Calculated properties

At the PET-OMat-S (machine-learned potential) level, In<sub>2</sub>BAsSb<sub>2</sub> in P3m1 shows a volume of 27.8 Å³ per atom.